- bare Rh(111) surface, reaction Cl* + AlMe2* → AlMe2Cl (ligand's removal by a reducing agent's fragment; following AlMe2Cl → AlMe2* + Cl*; the grafted Al is bonded to three Rh of the surface), lateral cell area of 0.99 nm²: r2SCAN+rVV10 (remark: not checked against measurements; r2SCAN+rVV10's magnetism here may be an artefact) reaction barrier 0.24 eV, reverse reaction barrier relative to the adsorbed product state 0.12 eV, overall reaction barrier, maximum energy rise from any state to a subsequent state, including product desorption 2.58 eV